Q: What does RPBE at r²SCAN's lattice give for oxygen incorporated on the carbon sublattice in 4H-silicon carbide (4H polytype, charge state +2, C_3v symmetry)?
A: The mean O–Si distance (defect O to 4 Si neighbours) is 2.006 angstrom.